| Crystal | Symmetry | Theory | Result |
|---|---|---|---|
| AgNb₂Te₄ | Pm | r2SCAN+rVV10 | formation energy from the elements -0.45 eV/atom |
| SrHfS₄ | P4₂/mmc | HSE06 hybrid DFT | calculated energy gap 0.98 eV |